Computed values

triclinic ZrTa₃Si₄C₈ (P1); optPBE-vdW (remark: doubtful: it includes the strain energy of another functional's geometry); alloy formation enthalpy from the Cm parent compounds TaSiC₂ and ZrSiC₂ -2.825 meV atom⁻¹